DFT results

According to LDA, a neutral Co vacancy (4-fold site) in orthorhombic TiCo2NiSi2 in Pmn21 (supercell size: 24 atoms, reference: pure elements) (remark: doubtful: it includes the strain energy of another functional's geometry) has a formation energy of 1.65 eV.

At the LDA level, orthorhombic Li2PbS2Se in Cmc21 (remark: doubtful: it includes the strain energy of another functional's geometry) shows a heat of formation of -0.75 eV per atom.